DFT results

Within the study of a defect in HSE06 (on r2SCAN's structures), interstitial H in RbLaV2O7 (P63/mmc) is found to have an interstitial hydrogen's donor level below the conduction-band bottom, by HSE06 of 1.63 eV and a defect's deepest level by HSE06, from the nearer band edge of 1.63 eV.